r²SCAN+rVV10 predicts that Cs2CuNbS4 [Fddd] has a formation energy of -1.29 eV per atom.
HSE06 gives Na2LiAlAs2 [Ibam] a computed band gap of 2.01 eV.
r²SCAN predicts that Mg6In5Sb [P2/m] has a mean Bader charge (Mg) of 1.43 e, a mean Bader charge (In) of -1.37 e and a mean Bader charge (Sb) of -1.76 e.
HSE06 predicts that Bi5Ga3Cl12 [R-3c] has a computed least direct gap of 2.46 eV, a computed band gap with spin-orbit coupling of 1.99 eV and a computed least direct gap with spin-orbit coupling of 1.99 eV.